When the (001) surface plane of C3 Mo1 Ti2 (Pnma, orthorhombic) (13.7 Å film) is calculated with HSEsol, the work function is 4.25 eV.
When Zr-site Y ($\mathrm{Y_{Zr}}$) in Hf1 Mg2 N4 Zr1 (P2/m, monoclinic) (1 in 4) is calculated with r2SCAN meta-GGA, the lattice constant a is 5.458 Å, the lattice constant b is 3.216 Å, the lattice constant c is 5.576 Å, the mean distance from the doped site to its 6 nearest neighbours is 2.315 Å and the change in volume per atom is 1.448 %.
We ran BEEF-vdW on Cu substituting for Pt (site 2 of 3) in Pt5Al (C2/m) (1 in 30) and found that its density of states within about 0.4 eV of the Fermi level is 0.760 states/eV per atom.
When La2 Ni1 Pt1 Zn4 (Amm2, orthorhombic) is calculated with PBEsol+DMFT, the largest lasting moment of a d shell in the paramagnet is 0.032 μB, the largest instantaneous moment of a d shell is 0.929 μB and the mass enhancement of the quasiparticles is 1.042.
When Pt substituting for Ru in FeSi-type RuSi (P213) (1 in 16) is calculated with mBEEF (remark: doubtful: the moment doesn't fit the electron count, so bands are partly filled on this k-mesh), the net spin moment of the cell is 0.961 μB and the largest spin moment on one atom is 0.122 μB.
We ran r2SCAN meta-GGA on the (110) surface plane of Cr1 Cs2 I6 In1 (Fm$\bar{3}$m, cubic) (8.3 Å film) (remark: not the ground state) and found that its electron affinity is 4.64 eV.
When the (110) surface of MoPt3Cu2 (P4/mmm) (11.7 Å film) is calculated with r²SCAN+SOC, the work function is 5.03 eV.
When a neutral Se monovacancy ($\mathrm{V_{Se}}$) in a sheet of S1 Sb2 Se1 Te1 (20-atom cell, from the pure elements) is calculated with r2SCAN meta-GGA (remark: doubtful: it includes the strain energy of another functional's geometry), the formation energy is 1.53 eV.
We ran r2SCAN meta-GGA on Mg2TeSe (P4/mmm) and found that its median energy of the optical transitions is 5.501 eV and its energy of mixing from MgSe and MgTe in the Fm-3m structure is 58.31 meV/atom.
When a neutral Bi-on-Sb antisite in Sc2SbBi (R-3m) (28-atom cell) is calculated with BEEF-vdW, the density of states within about 0.4 eV of the Fermi level is 0.223 states/eV per atom.
We ran HSE06+D3(BJ) on S-site Br ($\mathrm{Br_{S}}$) in arsenic monosulfide (C2/m, monoclinic) (1 in 24) and found that its density of states within about 0.4 eV of the Fermi level is 0.126 states/eV per atom.
When O6 Sr2 Ti1 Zr1 (I4/m, tetragonal) is calculated with rigid-ion Morse (force field), the volume is 13.1 Å³/atom.
We ran HSE06 hybrid DFT on a (110) film of CuAu5Sn4 (about 12 Å thick, with In for the outermost Sn) and found that its work function is 4.32 eV.
When an atomically thin sheet of S6 Ti1 Zr2 (C2/m, monoclinic) (1 layer) is calculated with HSE06+D3, the electron affinity is 5.30 eV.
We ran DFT (PBEsol) on the (10$\bar{1}$0) surface plane of N3 Ru1 Ta2 (P$\bar{6}$2m, hexagonal) (13.3 Å film) and found that its work function is 4.74 eV.
We ran r²SCAN+SOC on Ga2 In1 Pd8 (Immm, orthorhombic) (remark: doubtful: it includes the strain energy of another functional's geometry) and found that its formation energy is -0.51 eV/atom.
We ran r2SCAN meta-GGA on a neutral Zn monovacancy ($\mathrm{V_{Zn}}$) (site 2 of 2) in Be1 Hg3 Te6 Zn2 (Cm, monoclinic) (36-atom cell, from the pure elements) and found that its formation energy is 2.06 eV.
We ran r2SCAN meta-GGA on RbCrSe2 (R-3m) and found that its volume is 24.8 Å³/atom.
We ran DFT (PBEsol) on the (100) surface of Fe3Al2 (Fdd2) (4.3 Å film) (remark: doubtful: the cell's symmetry or starting geometry may have kept it from a lower structure) and found that its density of states within about 0.2 eV of the Fermi level is 1.104 states/eV per atom, its spin polarisation near the Fermi level is -45.95 % and its largest spin moment on one atom is 2.288 μB.
When Pb2 Si1 (Fm$\bar{3}$m, cubic) is calculated with PET-MAD-S 1.6 (machine-learned potential), the volume is 29.3 Å³/atom.
When In3 Sb2 (P$\bar{3}$m1, trigonal) is calculated with DFT-LDA, the density of states within about 0.2 eV of the Fermi level is 0.353 states/eV per atom.
We ran WC on the (010) surface of CuP4 (P21/c) (9.7 Å film) (remark: doubtful) and found that its density of states within about 0.2 eV of the Fermi level is 0.339 states/eV per atom.
When O-site F ($\mathrm{F_{O}}$) in Br1 H1 O1 Sr1 (C2/m, monoclinic) (1 in 8) is calculated with DFT (PBEsol), the lattice constant a is 11.04 Å, the lattice constant b is 4.300 Å, the lattice constant c is 7.344 Å, the mean distance from the doped site to its nearest neighbour is 1.026 Å and the change in volume per atom is 2.889 %.
We ran SCAN+rVV10 on S8 Sn1 Ti2 Zr1 (P2/m, monoclinic) and found that its theoretical widest gap near the Fermi level is 0.227 eV and its theoretical gap between filled and empty levels is 0.227 eV.
When Cr3 N4 Ta4 W1 (I4mm, tetragonal) is calculated with HSE06 hybrid DFT, the formation energy is -0.60 eV/atom.
When a neutral In monovacancy ($\mathrm{V_{In}}$) in Au1 In1 Ni4 (F$\bar{4}$3m, cubic) (24-atom cell) is calculated with r2SCAN meta-GGA (remark: not the ground state; doubtful), the density of states within about 0.4 eV of the Fermi level is 1.104 states/eV per atom.
We ran r²SCAN+SOC on the (001) surface of CaIrGa4 (Pmma) (13.8 Å film) and found that its theoretical band gap is 0.00 eV.
We ran HSE06 hybrid DFT on a (101) thin film of Nb1 Rh1 (about 11 Å thick) and found that its density of states within about 0.2 eV of the Fermi level is 0.514 states/eV per atom.
We ran rev-vdW-DF2 on a neutral Ga monovacancy ($\mathrm{V_{Ga}}$) in Al6 Co1 Ga2 (P31m, trigonal) (54-atom cell) and found that its density of states within about 0.4 eV of the Fermi level is 0.347 states/eV per atom.
We ran DFT-LDA on the (11$\bar{2}$0) surface plane of Ca2 Sn1 Te3 (P$\bar{3}$m1, trigonal) (8.9 Å film) (remark: doubtful: it includes the strain energy of another functional's geometry) and found that its surface energy is 0.59 J/m2.
When Cs2CuAuI6 (I4/mmm) is calculated with r²SCAN+D4, the hole mass (harmonic mean over directions) is 0.529 m_e.
When Ca1 Cu1 In1 (P$\bar{6}$2m, hexagonal) is calculated with r²SCAN-L (remark: doubtful: it includes the strain energy of another functional's geometry), the formation energy is -0.32 eV/atom.